rhombohedral Bi2In2Se5 [R3m] (temperature: 300, grain: 20) was studied in r²SCAN+rVV10, where its lattice contribution to the thermal conductivity at 300 K (directional average, single isotope per element, r2SCAN + BTE) equals 2.95 W/m·K, its four-phonon contribution to the total scattering rate of heat-carrying phonons at 300 K (BTE, r2SCAN) equals 10.7 % and its phonon mean-free-path at a normalised accumulated thermal conductivity of 0.5 at 300 K (Peierls–Boltzmann equation, r²SCAN) equals 28.7 nm.
orthorhombic CuPS [Pnma] was studied in r²SCAN+rVV10 (remark: without scattering by electrons), where its lattice contribution to the thermal conductivity at 300 K (directional average, single isotope per element, r2SCAN + BTE) equals 11.16 W/m·K.